Simulation summary

Formula, Space group, Case, Method, Remark, Result
bare monoclinic WO3(001), -, -, PBEsol ΔSCF on r2SCAN+rVV10 geometries, "its lab check passed, but had no case like this; its calibration, in a metal, may not carry over", interior W 4f7/2 XPS peak position (ca. 8 Å deep) on a vacuum-referenced binding-energy scale calibrated with one measured line 41.08 eV
amorphous InGaZnO4 (cooled at 270 K/ps), -, "In atom (bonded to 6 O; 2.21 Å from the defect) at an O vacancy holding one H (charge +1; as H on metal; the missing O was bonded to 1 In and 2 Zn; nearest metals Zn at 1.8 Å, In at 2.2 Å, Zn at 2.3 Å, In at 2.8 Å and Ga at 3.1 Å)", r2SCAN meta-GGA, "such values missed their lab check, which had only other elements; a learned potential made the glass; includes a lasting rearrangement of the glass; the sign means little, as η is near 1", ¹¹⁵In nuclear quadrupole coupling constant (C_Q) -211 MHz; EFG asymmetry parameter η 0.90
formation of the SH⁺ fragment ion via e⁻ + Se(SH) → Se + SH⁺ + 2e⁻ in the gas phase, -, -, B2GP-PLYP-D3(BJ)//ωB97X-D3(BJ), not checked against measurements, thermochemical threshold at 0 K 12.92 eV
the gas-phase reaction InH3(SMe2) → InH3 + Me2S, -, -, PBE0-D3(BJ), this method missed its lab check, "DH_298 (bond dissociation enthalpy) 67.8 kJ/mol; ΔS(298 K, 1 bar) for the reaction 128 J/(mol K)"
Al3Y, P63/mmc, stoichiometric crystal, PBEsol + transition-state theory with r2SCAN vibrations, the same calculation in r2SCAN missed its lab check on diffusion in compounds; a lower path may exist, "Ea of the formula-unit net-transport diffusivity (not tracer) at 300 °C, ⊥ c 5.42 eV; log10 D of whole formula units (D in cm²/s, net transport, not tracer) at 100 °C, perpendicular to the c axis -68.8; log10 D of whole formula units (D in cm²/s, net transport, not tracer) at 300 °C, perpendicular to the c axis -43.4; log10 D of whole formula units (D in cm²/s, net transport, not tracer) at 400 °C, perpendicular to the c axis -36.3"
gas-phase dissociation AlH(OEt)⁺ → Al(OEt)⁺ + H, -, -, ωB97M-V//ωB97X-D3(BJ), not checked against measurements, dissociation energy at 0 K 3.41 eV
low quartz (silicon dioxide), -, "Au_i diffusion, path: the lowest for long-range travel along one line, charge -1", GGA-PBEsol, not checked against measurements, migration energy 0.10 eV
β-silicon nitride, P63/m, "Re on the Si site, spin-polarized, total moment 0 μB at charge state -1 and 1 μB at charge state -2, not the lowest-energy structure but a metastable one at charge state -2", HISS, one charge is never the lowest (negative U), "generalized coordinate change ΔQ, charge states -1/-2 3.03 amu^½ Å; max. atomic displacement, -1/-2 0.20 Å"
m-ZrO2(-111) hydroxylated with 4.5 bridging OH nm⁻², -, "reaction O-H* + Ru(EtCp)2 → O-Ru(EtCp)* + EtCpH (Ru(EtCp)2 = bis(ethylcyclopentadienyl)ruthenium) at a full inhibitor layer of ethanol (bound by EtOH + OH* → C2H5O* + H2O; 4.5 per nm²), less one molecule per cell,, 1.33 nm² periodic slab model", rev-vdW-DF2//r2SCAN+rVV10, not checked against measurements, "ETS relative to the separated reactants 1.63 eV; surface reaction barrier starting from the adsorbed state 2.36 eV; ETS(inhibited) − ETS(uninhibited), each at its best site 0.75 eV; reaction energy from the separated reactants to the adsorbed products 1.01 eV; energy of the separated products relative to the separated reactants 2.07 eV"
dipolar dissociation (DD) channel e⁻ + C2HF5 → H⁻ + [C2F5]⁺ + e⁻ (gas phase), -, parent molecule: pentafluoroethane, r2SCAN-D4//ωB97X-D3(BJ), not checked against measurements, thermochemical threshold at 0 K 12.75 eV
the reaction SiHF3* → SiHF2* + F* on Co/Si-terminated CoSi(100), -, -, harmonic transition-state theory on r2SCAN+rVV10//rev-vdW-DF2, the same calculation in rev-vdW-DF2 missed its lab check on barriers; the slab's lower magnetic state isn't used, "log10(k1/s⁻¹), forward step, T = 200 °C 6.5; log10(k1/s⁻¹), forward step, T = 300 °C 7.5; log10(k1/s⁻¹), forward step, T = 400 °C 8.2; base-10 logarithm of the per-site reverse rate constant in s⁻¹ at 300 °C and unit coverages 9.6; log10 of the reactive sticking coefficient at 300 °C 0.0"
rhodium silicide (RhSi), P213, "freestanding nanowire (growth direction [100], diameter 1.06 nm), Rh16Si16 per period, 32 atoms in total", PBEsol + non-self-consistent spin-orbit coupling on rescaled r2SCAN geometries, -, N(EF) 0.320 states/(eV atom)
the reaction CH3CHCH2* → CH3CHCH* + H* on Ru(10-11), -, -, RPBE//rev-vdW-DF2, not checked against measurements, ΔE_rxn (species adsorbed separately) -0.38 eV
tetragonal (P42/nmc) ZrO2 with Dy on 6.25% of the cation sites and compensating vacancies on 1.56% of the O sites, -, "stress-free, one quasi-random Zr30Dy2O63 cell", DFT-LDA, the same calculation in r2SCAN+rVV10 missed its lab check, "orientationally averaged static dielectric constant, clamped cell 35.8; lowest eigenvalue of the clamped static dielectric tensor 23.6; intermediate principal static dielectric constant at constant strain 40.1; maximum principal static dielectric constant, strain-clamped 43.8"
"In-Ga-Zn oxide (amorphous, 4:2:3 metal atomic ratio)", -, "O atom (bonded to 1 In and 2 Zn at 1.90 to 1.98 Å), defect-free, melt-quenched sample 2", HSE06 on r2SCAN geometries, such values missed their lab check; a learned potential made the glass, oxygen-17 quadrupolar coupling C_Q 5.23 MHz
SiH2(OH)-Si(SiH3)2GeH3 (solvent: water), -, "starting structure, before any attack on the bond at the dash", B3LYP-D4/C-PCM, -, length of the Si–Si bond to the leaving group 2.344 Å
adsorbed O atom on the bare (100) surface of TiN, -, adsorbate surface density 0.86 × 10¹⁸ m⁻², r2SCAN+rVV10, a bond of the surface opens, net charge of the adsorbed species by Bader partitioning -0.96 e; change in work function on adsorption (ΔΦ) 0.89 eV; unsigned net spin moment of the adsorbate by Hirshfeld population analysis 0.00 μ_B
isolated Re adatom on single-layer WSe2, -, unreacted adsorbed state, HSE06+D3(BJ)//r2SCAN+rVV10, the same calculation in r2SCAN+rVV10 missed its lab check; rests on an intact structure that is metastable against reacting with the surface, energy required to remove the adatom from the surface to vacuum as a free atom 0.78 eV
B-O bond-breaking reaction in wet etching of borosilicate glass (modeled as a BF2-OSi(OH)3 cluster) by aqueous HF, -, "explicit solvation by 3 further H2O, 1 mol dm⁻³ etchant, by an associative mechanism", PBE0-D3(BJ)/SMD//B3LYP-D4, "this method missed its lab check; no saddle was found, so a constrained structure stands in for it", "G_rel of transition state 2 (H transfer and B–O bond rupture, 25 °C, zero at the isolated reactants) 42.1 kJ/mol"
third transition state in the aqueous cleavage of the Si-H bond of Si(SiH3)(CH3)(OH)-H (a cluster model of silicon with carbon) by F⁻, -, "3 further explicit waters, etchant at 1 mol/L, associative path; at this point: H transfer", B3LYP-D4/C-PCM, -, Si(central)–H(leaving) bond length 3.404 Å; absolute value of the imaginary frequency 983 cm-1
amorphous In-Ga-Zn oxide (In:Ga:Zn = 3:1:1), -, "Ga atom (with a share of the trapped electrons; neighbours O at 1.83, 1.85 and 1.90 Å; nearest metal In at 2.64 Å; 2.47 Å from the defect) at an O vacancy holding one H (charge -1; as H on metal; the missing O was bonded to 2 In and 2 Zn; nearest metals Zn at 2.0 Å, In at 2.3 Å, In at 2.4 Å, Ga at 2.5 Å and Zn at 2.6 Å)", HSE06 ΔSCF on r2SCAN geometries, "not checked against measurements; a learned potential made the glass; it may ionize in a larger cell; metals trap two of the electrons, and in HSE06 such forms are almost never as stable as charge +1; without the cell's charged background, about 0.2 eV higher per unit of positive charge", "EB(Ga 2p) − ⟨EB(Ga 2p, defect-free film)⟩ -0.55 eV"
Al2Lu, Fd-3m, "antisite mixing between the sublattices, degree of long-range order η = 0.01, 1 for perfect order, 0 for a random alloy, no lattice vibrations, isotropic average", PBEsol + Kubo-Greenwood, "not checked against measurements; the lattice partly rebuilt itself on relaxing; a cell changed shape, which a film might not allow", residual resistivity ρ0 122 μΩ cm
"In-Ga-Zn oxide (amorphous, 4:1:1 metal atomic ratio)", -, "12 non-hydroxyl O atoms (those within 4 Å of the defect) at interstitial H (charge -1; as a hydroxyl; nearest metals In at 2.3 Å, Zn at 2.4 Å, In at 2.6 Å, In at 2.7 Å and In at 3.4 Å)", r2SCAN meta-GGA, "not checked against measurements; a learned potential made the glass; it may ionize in a larger cell; metals trap two of the electrons, and in HSE06 such forms are almost never as stable as charge +1; includes a lasting rearrangement of the glass; without the cell's charged background, about 0.2 eV higher per unit of positive charge", average initial-state O 1s core-level binding energy shift relative to the same atoms in the defect-free structure -0.13 eV
amorphous Al2O3 with 7.2 OH per nm², -, "reaction [C5H7O2]* + Ru(tmm)(CO)3 → [C5H7O2]Ru(tmm)(CO)2* + CO (Ru(tmm)(CO)3 = tricarbonyl(trimethylenemethane)ruthenium) at a full inhibitor layer of acetylacetone (enol) (bound by Hacac + OH* → C5H7O2* + H2O; 3.6 per nm²), 1.11 nm² cell, gas at 10 Pa", transition-state theory on HSE06-D3(BJ)//r2SCAN+rVV10, not checked against measurements; an unconfirmed saddle; one patch of a glass that a learned potential made; the slab has a lower form; with estimated vibrations, "log10 of the net rate per site in s⁻¹ at 150 °C, ignoring competing reactions -17.6; log10 of the net rate per site in s⁻¹ at 250 °C, ignoring competing reactions -14.5; log10 of the net rate per site in s⁻¹ at 350 °C, ignoring competing reactions -12.4"
the gas-phase reaction AlBr3(OH2) → AlBr3 + H2O, -, -, a collision-limit estimate on r2SCAN-D4//PBE0-D3(BJ), not checked against measurements, upper limit of log10 k∞ (k∞ in s⁻¹) at 200 °C 4.9; upper limit of log10 k∞ (k∞ in s⁻¹) at 300 °C 6.9; upper limit of log10 k∞ (k∞ in s⁻¹) at 400 °C 8.3
silicon (Si), -, "substitutional Ir, charge 0, spin 1/2, about C3v symmetry, nucleus: Si with 4 Si at 2.35 to 2.36 Å, 7.62 Å from the atom with the most spin, mean of 3 alike", PBEsol on HSE06 geometries, "rough, as it's sensitive to the k-mesh; the isotropic part lacks core polarization", isotropic ²⁹Si hyperfine parameter A_iso -4.41 MHz; silicon-29 dipolar hyperfine coupling constant (A∥ − A_iso)/2 -1.27 MHz
aluminum antimonide (AlSb), F-43m, "undissociated screw dislocation, Burgers vector b = 1/2⟨110⟩, ξ = ⟨110⟩, lowest-energy core configuration among those tried, dipole supercell, d_core–core = 21 Å", dielectric-dependent r2SCAN hybrid on r2SCAN geometries, "not checked against measurements; a split core, whose energy depends on the cell; the lowest core is split in two, so its energy depends on the cell", "line energy of the dislocation, sum of core energy and elastic strain energy 0.645 eV/Å"
addition WO2Cl2(g) + Si2H6(g) → W(SiH3O)2Cl2(g), -, -, ωB97M-V//ωB97X-D3(BJ), not checked against measurements; strong spin-orbit coupling is left out, 298 K reaction enthalpy -99.7 kJ/mol; reaction Gibbs energy ΔrG at 100 °C and 1 bar -52.1 kJ/mol; reaction Gibbs energy ΔrG at 200 °C and 1 bar -37.0 kJ/mol; reaction Gibbs energy ΔrG at 300 °C and 1 bar -21.6 kJ/mol; reaction Gibbs energy ΔrG at 400 °C and 1 bar -6.0 kJ/mol
aluminum (Al), Fm-3m, "W_Al-N_i pair, 108-site supercell, pair separation 4.29 Å, 1 common host neighbor, N coordinated by 4 Al", r2SCAN meta-GGA, -, shortest nitrogen-aluminum distance 1.85 Å
amorphous HfF4 (a-HfF4), -, "reaction Hf(CH3)* + 3 F* → Hf vacancy + HfF3(CH3)(g) at a top Hf atom (originally bonded to 6 F), in-plane supercell area: 1.39 nm2", HSE06-D3(BJ)//r2SCAN+rVV10, not checked against measurements; one site of one small amorphous model, energy required for desorption of the etch product 2.66 eV
V_O defect in the interface region of Al2O3 on Al0.25Ga0.75N(0001), -, "3.0 Å inside the a-Al2O3 layer, measured from interface 1 with the Ga-face (0001) of Al0.25Ga0.75N, site bonded to 4 Al atoms, with the Fermi level at the Al0.25Ga0.75N VBM and the O2 molecule as the chemical-potential reference", HSE06 hybrid DFT, one site in one model; a lower structure may be missing; not checked against measurements, E_form(q = +2) 0.05 eV
4H-SiC(0001) covered by adsorbed hydrogen, -, "neutral As atom on Si's site, computational cell spanning 0.98 nm^2", rev-vdW-DF2//r2SCAN+rVV10, "r2SCAN+rVV10 missed its lab check; a state is metallic, and so sensitive to the k-mesh", "segregation energy from the fifth atomic layer to the top atomic layer (negative if favourable) -0.22 eV; segregation energy from the fifth atomic layer to the third atomic layer (negative if favourable) -0.01 eV; segregation energy from the fifth atomic layer to the top atomic layer, with that site's H gone to the gas as ½ H2 (negative if favourable) -2.23 eV"